Ge(111) surface with each topmost Ge atom bonded to one Cl atom, etch step F(g) → F (on the site's own Ge), with none of the surface's bonds parted (the first reaction of F• near the Ge-Ge back bond of (*Ge)3GeCl), 1.25 nm² surface cell by r²SCAN+rVV10 (remark: this method missed its lab check on barriers; a barrierless path may exist; a state is metallic, and so sensitive to the k-mesh; another bond may react more easily; semilocal DFT tends to lower or remove radicals' barriers; the etchant has already bound at the start; the saddle covers only part of the step; the saddle may be that of another motion) -> back-reaction barrier 0.14 eV
hexafluorobutadiene adsorbed on aminated monoclinic HfO2(001), with 3.8 bridging NH2 and 3.8 bridging OH per nm², coverage 0.95 per nm², reacted: split into C4F5 (on O) and F (on Hf), 1 C-F bond opened by HSE06-D3//r²SCAN+rVV10 (remark: not checked against measurements; the surface is metastable, as it has a lower form; other products may be lower) -> reaction energy for chemisorption from the gas, with reaction at the surface (negative = exothermic) -2.11 eV
amorphous GeO2, one He atom, at one cell's bottleneck, in a ring of 8 Ge and 8 O atoms, centred 1.98 Å from the nearest atom of the undisturbed glass, closest contact He to O 2.28 Å, at the transition state by r²SCAN+rVV10 (remark: a learned potential made the glass) -> q_Bader(He) -0.02 e, displacement of the most displaced atom of the amorphous host 0.37 Å, glass deformation energy E_def 0.12 eV
uncovered (111) face of platinum, C atom (bonded to 3 H and Si; one of 2 alike) of intact adsorbed SiMe2(NMe2)2, θ = 0.94 nm⁻² by RPBE ΔSCF on r²SCAN+rVV10 geometries (remark: its lab check passed, but had no case like this) -> BE(C 1s) relative to the Fermi edge with single-line experimental calibration 284.23 eV
GaN:Ca,Zr (8.33 and 8.33 cat%, respectively), layered hexagonal structure with the layers fixed flat, Ga40Ca4Zr4N48 SQS supercell, one configuration, coherent with wurtzite (0001) at +2% biaxial strain by r²SCAN+rVV10 -> average effective coordination number of Ga 3.3, d_mean(Ga), bond length 1.909 Å, average effective coordination number of Ca 4.4, d_mean(Ca), bond length 2.233 Å, average effective coordination number of Zr 4.3, d_mean(Zr), bond length 2.082 Å
the reaction CH3C(CH2)CH2* → tmm* + H* on HfN(100), tmm: trimethylenemethane by non-spin-polarized r²SCAN+rVV10//rev-vdW-DF2 in VASP (remark: the same calculation in rev-vdW-DF2 missed its lab check; these minima needn't be the lowest) -> forward E_b with the local minimum just ahead of the TS on the path as initial state 1.264 eV, barrier of the reverse reaction from the nearest minimum on the product side of the transition state 0.340 eV
alpha-quartz SiO2, pair made of arsenic substituting for silicon and hafnium substituting for silicon, charge 0, spin 1/2, about C1 symmetry, nucleus: O with 1 As at 1.72 Å and 1 Hf at 1.97 Å, 1.72 Å from the atom with the most spin by HSE (remark: this charge is never the stable one) -> p-projected spin magnetization within the atom's PAW sphere 0.021 electrons
4H-SiC (P63mc), interstitial Si, 4H polytype, charge +1, spin 1/2, about C1 symmetry, nucleus: C with 5 Si at 1.86 to 2.04 Å, 2.0 Å from the atom with the most spin by PBEsol on HSE06 geometries (remark: this charge is never the stable one; probably depends on the cell's size; sensitive to the k-mesh) -> net spin within the atom's Voronoi cell 0.026 electrons
(111) surface of TiN with every site of the next N layer taken by NH, band of the bend of NH bonded to three Ti (mixed with the symmetric Ti-N stretch of NH bonded to three Ti; Ti-N stretch of NH bonded to three Ti; the 2nd highest in wavenumber of 3 such; 10 modes per cell), cell area 0.9 nm² by rev-vdW-DF2 (remark: not checked against measurements; an idealized termination; less sure, as it couples to atoms that were held) -> infrared intensity per cell for polarization perpendicular to the surface 0.0 km/mol
ScAl3 (Pm-3m, No. 221), K solute, chemical potentials bounded by the elemental phases or spontaneous vacancy formation, competing compounds not considered by optB86b-vdW on r²SCAN geometries (remark: the same calculation in r2SCAN missed its lab check) -> equilibrium activation energy Q for diffusion via Al vacancies in the Al-rich limit, measured from its lowest-energy site 4.35 eV, equilibrium activation energy Q for diffusion via Al vacancies in the Sc-rich limit, measured from its lowest-energy site 1.58 eV
hafnium tetrakis(dimethylamide) on bare GaP(110), adsorbed as the whole molecule, 0.80 per square nanometre by r²SCAN+rVV10 -> shortest interfacial Hf-P bond, adsorbate Hf to substrate P 2.87 Å, shortest interfacial N-Ga bond, adsorbate N to substrate Ga 2.02 Å, largest change in Hf–N bond distance upon adsorption 0.315 Å, largest change in C–N bond distance upon adsorption 0.043 Å, largest change in C–H bond distance upon adsorption -0.012 Å
protolytic elimination of CH4 from B(CH3)3 + HI to form BI(CH3)2 in the gas phase by CCSD(T)//ωB97X-D3(BJ) (remark: the same calculation in ωB97M-V missed its lab check on activation energies; its basis overbinds saddles with such heavy atoms, so the barrier is probably too low) -> ΔH‡ (298 K, singlet path, vs. separated reactants) 64.4 kJ mol⁻¹
gaseous W(C2Me2)(CO)4, name: (2-butyne)tetracarbonyltungsten by binary-encounter-Bethe (BEB) theory on G0W0 levels//ωB97X-D3(BJ) (remark: not checked against measurements) -> electron-impact ionization rate constant (Maxwellian EEDF, T_e = 2 eV) 1.3e-15 m³/s, electron-impact ionization rate constant (Maxwellian EEDF, T_e = 3 eV) 7.8e-15 m³/s, electron-impact ionization rate constant (Maxwellian EEDF, T_e = 5 eV) 4.2e-14 m³/s, electron-impact ionization rate constant (Maxwellian EEDF, T_e = 10 eV) 2e-13 m³/s
P-4m2 InAlP2 doped with 3.4×10^20 cm^-3 S on P sites (1.56% substitution), chemically ordered alloy, periodic neutral impurities, r2SCAN lattice of the undoped host, spin-orbit coupling neglected by LAK on r²SCAN geometries (remark: not checked against measurements) -> energy of the electron valley a fraction 0.21 from Γ toward Z, referenced to the CBM, undoped host 0.137 eV, change in the conduction valley energy at 0.21 of the Γ→Z path relative to the band edge due to doping 0.000 eV, E_c(R) − E_CBM in the undoped host 0.323 eV, doping-induced change in the separation of the R conduction valley from the CB minimum -0.003 eV
bare (10-10)-oriented β-Si3N4 surface, surface N atom (bonded to H and 2 Si; donating an H bond to N; level with the adsorbate-free surface's top heavy atom) beside reacted Hf(NMe2)4 (split into C6H17HfN3 (on N and Si), H (on N) and C2H6N (on Si)), θ = 0.76 nm⁻² by r²SCAN+rVV10 (remark: other products may be lower) -> bond distance R(N–H) 1.06 Å, d_min(N–Si) 1.69 Å, maximum N–Si bond length 1.71 Å, H-to-acceptor separation in the H bond donated to nitrogen 1.80 Å
an adlayer of EtCp on Rh(100), 1.82 nm² cell by optB88-vdW//rev-vdW-DF2 (remark: not checked against measurements; a forced packing, past saturation; lies above a mixture of thinner and denser layers in rev-vdW-DF2) -> average formation energy per adsorbed species at 3.3 per square nanometre, relative to CH4 and H2 in the gas phase 5.07 eV
one Cl atom on free-standing graphene with a divacancy whose 4 rim atoms each carry one H, where it lands by rev-vdW-DF2 on r²SCAN+rVV10 geometries -> net spin moment 0.98 μB
O3(a) → O2(a) + O(a) on Ru(10-15) precovered with 0.6 p-cymene/nm², 1.69 nm² cell, cymene: p-cymene by harmonic transition-state theory on RPBE//rev-vdW-DF2 (remark: an adsorbed state may be short-lived; it may split as it lands; the search may have missed a lower arrangement of the layer; no saddle, as the path falls straight to the products; may be too fast, as any rise to the separated fragments isn't counted; a reactant or product has no intact minimum) -> 300 °C reverse rate constant per site at unit coverages, log10(k/s⁻¹) -20.9
Si dangling bond (backed by two Si and one O) with Al in place of the Si near the interface of SiO2 on Si0.75Ge0.25(001) strained to Si, Si0.75Ge0.25 side of interface 2, d = 0.8 Å by r²SCAN (remark: one site in one model; not checked against measurements) -> passivation reaction energy (negative if exothermic) exchanging atoms with fcc Al and Si (Fermi level at mid-gap of Si0.75Ge0.25) -1.16 eV
N on Si's site with added H near the interface of nitrided SiO2 on Si(001), distance from interface 1 into the Si: 2.6 Å by HISS (remark: one site in one model; includes a wider rearrangement of the stack; its rebonding leaves an atom further out short of a bond; the passivant doesn't stay bonded at the defect; not checked against measurements) -> H binding energy at fixed charge state q = +1 (free-atom reference, positive = bound) 4.31 eV, binding energy referenced to a single H atom in vacuum (p-type limit with E_F at the Si VBM, positive for exothermic binding) 4.32 eV
oxidation by H2O2 in water of the Si-C bond of Si(OH)F2-CH2SiH3, a molecular model of SiC or SiCO, multistep oxidation in 1 M etchant with 3 extra explicit solvent waters by ωB97M-V/SMD//B3LYP-D4 (remark: this method missed its lab check; in ωB97M-V/SMD it lies below a neighboring minimum, so is no barrier from that side) -> ΔG_TS1 referenced to the separate reactants (Si–O bond making and H transfer, T = 25 °C) 56.5 kJ mol⁻¹
Si on Se's site in free-standing monolayer PdSe2 (pentagonal) by dielectric-dependent range-separated hybrid r²SCAN (remark: such values missed their lab check) -> E(−1/0) - E_VBM 2.41 eV, E_CBM - E(−1/0) 0.39 eV, vacuum-aligned ε(0/-1) -3.89 eV
amorphous In-Ga-Zn oxide (In:Ga:Zn = 5:1:3), O atom (of a hydroxyl; neighbours Zn at 2.20 Å (which has 5 O), In at 2.25 Å (6 O), In at 2.32 Å (5 O), In at 2.46 Å (6 O); H at 0.975 Å; 0.98 Å from the defect) at interstitial H (charge +1; as a hydroxyl; nearest metals Zn at 2.6 Å, In at 2.6 Å, In at 2.7 Å, In at 2.7 Å and In at 2.8 Å), 1 eV broadening, energy scale calibrated to ZnO's measured peak by r²SCAN with a full core hole (remark: not checked against measurements; a learned potential made the glass) -> O K-edge σ_abs at peak 1 of 2 1.08 Mb, oxygen K-edge photoabsorption cross section at peak 2 of 2 1.18 Mb
amorphous oxide with a metal composition of In:Ga:Zn = 1:3:2, mean spectrum of 8 random O atoms, undefected host, quenched structure no. 5, broadening width 1 eV, energies corrected to reproduce the experimental peak in ZnO by r²SCAN with half a core hole (remark: not checked against measurements; a learned potential made the glass) -> O K-edge σ_abs at peak 1 of 2 1.01 Mb, oxygen K-edge photoabsorption cross section at peak 2 of 2 1.07 Mb
Al(CH3)3* → Al(CH3)2* + CH3* step on Al-terminated Al3Ta(110) already holding 8.6 CH3O* per nm², surface cell area 1.4 nm² by harmonic transition-state theory on r²SCAN+rVV10//rev-vdW-DF2 (remark: the same calculation in rev-vdW-DF2 missed its lab check on clean surfaces' barriers; an adsorbed state may be short-lived; the layer has a lower arrangement that the search missed; the saddle has no imaginary mode on a rigid slab; the surface itself rearranges; the layer rearranges into a higher form than its reference, and a lower one may exist; getting through the layer probably has a higher barrier) -> log10 of the forward rate constant in s⁻¹ at 200 °C -15.1, log10 of the forward rate constant in s⁻¹ at 300 °C -11.1, log10 of the forward rate constant in s⁻¹ at 400 °C -8.2
bare monoclinic ZrO2(-111), ordered monolayer of the carboxylic acid C7H5F9O2 (R-COOH → RCOO* + H*, R = 1H,1H,2H,2H-perfluorohexyl, H* on a surface anion) by r²SCAN+rVV10 on rev-vdW-DF2 geometries (remark: not checked against measurements; a small difference, which magnifies errors) -> incremental reaction energy per added molecule (2.25 → 3.38 nm⁻², negative if exothermic) -2.3 eV
AlN(0001), with three F for every four top Al atoms, C atom (in C2H5Zn; bonded to 3 H and C) of reacted ZnEt2 (split into C2H5Zn (on F) and C2H5 (on Al)), coverage 1.00 per nm² by r²SCAN+rVV10 (remark: the slab has an unscreened polarization field; other products may be lower) -> bond distance R(C–H) 1.09 Å, bonded C–C distance 1.53 Å, height above the topmost non-hydrogen atom of the adsorbate-free surface 3.1 Å
N2 adsorbed on hydroxylated β-Ga2O3(010), with 5.8 terminal OH and 5.8 bridging OH per nm², coverage 0.73 per nm², intact by r²SCAN+rVV10 (remark: not checked against measurements) -> electronic adsorption energy ΔE_ads, exothermic negative -0.20 eV
an interstitial N2 molecule in amorphous InGaZnO4 (cooled at 270 K/ps), mean over sites beside voids by r²SCAN (remark: a learned potential made the glass; not checked against measurements; a lower hop is often missed; one hop doesn't show how mobile it is) -> lowest single-jump migration energy E_m of N2 (charge 0) 1.88 eV
wurtzite GaN (P63mc), N on Ga's site, charge -2, spin 1, about C1 symmetry, nucleus: Ga with 4 N at 1.91 to 1.93 Å, 1.91 Å from the atom with the most spin by r²SCAN on HSE06 geometries (remark: the state is in doubt; the ground state is unsure; the isotropic part lacks core polarization; in a test radical the isotropic part was over 25% off the all-electron value) -> ⁶⁹Ga isotropic hyperfine coupling 197 MHz, dipolar hyperfine coupling T(⁶⁹Ga) (A∥ = A_iso + 2T) 15.7 MHz
GaSb, erbium substituting for gallium, q = 0, Er displaced into an interstitial–vacancy-like geometry, n_def = 1 × 10²⁰ cm⁻³ by PBEsol (partly with r²SCAN force constants) + T-matrix and Boltzmann transport (remark: the same calculation in r2SCAN missed its lab check; from a small supercell, whose images affect the defect strongly; the host's gap nearly or wholly closes in this functional) -> phonon thermal conductivity degradation (T = 300 K) 68 %, increase in thermal resistivity at 300 K 72 m K/kW
MgO, sodium substituting for magnesium, charge 0, spin 1/2, about Cs symmetry, nucleus: Na with 6 O at 2.17 to 2.23 Å, part of the defect, 2.23 Å from the atom with the most spin by PBEsol on HSE06 geometries (remark: HSE06, which gave the structure, may spread the hole too far; its structure isn't quite that of the measured centre; the isotropic part lacks core polarization) -> isotropic ²³Na HFCC -5.64 MHz, axial component (A∥ − A_iso)/2 of the sodium-23 hyperfine tensor 1.94 MHz